DFT results

- amorphous GaZnO_x (Ga/Zn = 1/1), Zn atom (bonded to 4 O at 1.93 to 2.03 Å), quenched, defect-free, sample ID 1: r²SCAN (remark: such values missed their lab check; a learned potential made the glass) ⁶⁷Zn quadrupolar coupling constant C_Q -10.9 MHz, quadrupole asymmetry parameter η 0.64